ZrTi2TaN in P4/mmm; hybrid DFT (HSE06) (remark: doubtful: the cell and its end members may not have kept one structure); excess enthalpy over a mechanical mixture of Pm-3m Ti3TaN and Pm-3m Zr3TaN 22.60 meV per atom